According to r²SCAN+D3(BJ)-ATM, the (010) surface of alpha-Rb2Te (Pnma) (5.5 Å film) has an E_surf of 0.24 J m-2.
At the hybrid DFT (HSE06) level, the (100) surface of W5NbTa2 (#139) (slab thickness = 9.0 Å) shows a theoretical band gap Eg of 0.00 eV.
At the PBEsol+DMFT level, the (100) surface of Ga2Mn2Sc2C (#12) (slab thickness = 8.7 Å) shows a largest screened d-shell local moment in the paramagnetic phase of 3.744 μ_B and a maximum equal-time d-shell moment of 3.858 μ_B.
According to DFT (r2SCAN), the (11-20) surface of Hg3S2Se (#156) (slab thickness = 6.3 Å) has a theoretical band gap Eg of 1.05 eV.
At the hybrid DFT (HSE06) level, a Ge_Si center (site 5 of 5) in Ti3Si5C8 (#8) (on 1 of 10 sublattice sites) (remark: doubtful: it includes the strain energy of another functional's geometry) shows a substitution energy of 1.36 eV.
According to hybrid DFT (HSE06), a slab cut parallel to the (11-20) plane of Ni2PdPt (t ≈ 8 Å, outermost Pd atoms replaced with Fe) has a workfunction of 4.32 eV.
According to DFT (PBEsol), a Ba_K center (site 2 of 2) in SnSrK2Cl6 (#146) (on 1 of 6 sublattice sites) has a cell length a of 7.718 Å, a cell length c of 18.64 Å, a doped-site bond distance d_avg, averaged over the 6 nearest neighbours of 3.046 Å and a change in average atomic volume of 1.329 %.
At the r²SCAN+SOC level, an Ir_Hf⁰ center in RhIrHfSc (#216) (32-site supercell) shows an electronic DOS in a window of about ±0.4 eV centered on the Fermi energy of 0.573 states/eV per atom.
At the DFT (r2SCAN) level, In substituting for Ga (site 1 of 4) in Ga2AlAsSb2 (Pm) (1 in 8) shows a theoretical HOMO-LUMO energy gap ΔEHL of 0.176 eV.
According to DFT (r2SCAN), Ag10Pd7Cu (#1) (long dopant–dopant distance) (remark: doubtful: the reference from which the result counts may be unsound) has an E_int of the pair (< 0 for attraction) of 0.084 eV.
According to SOGGA, the (11-20) surface of Tl2YNaCl6 (#148) (slab thickness = 7.5 Å) has an ionization potential (IP) of 6.55 eV.
At the DFT (r2SCAN) level, Pt substituting for Al in Mo3Al2C (P4132) (6.25% Pt) (remark: doubtful: the cells may differ in a second way, such as a distortion that only some of them made, so their differences needn't come from the stated change) shows an electronic DOS in a window of about ±0.4 eV centered on the Fermi energy of 0.595 states/eV per atom.
At the rMS-RPBEl level, an Ag_Pd center in PdScP (#157) (on 1 of 9 sublattice sites) (remark: doubtful: the average over energy may be far from the value at the Fermi level itself, and can even change the other way) shows an electronic DOS in a window of about ±0.4 eV centered on the Fermi energy of 0.208 states/eV per atom.
At the r²SCAN+SOC level, the (100) surface of Ru2LaSi2N (#139) (slab thickness = 4.1 Å) shows an E_surf of 1.96 J m-2.
At the r²SCAN+SOC level, a Va_W⁰ center in WTa4C2N3 (#156) (40-site supercell) shows an electronic DOS in a window of about ±0.4 eV centered on the Fermi energy of 0.371 states/eV per atom.
According to DFT (r2SCAN), a Sn_In center in In4ZnPd (#123) (on 1 of 16 sublattice sites) has a substitution energy of 0.19 eV.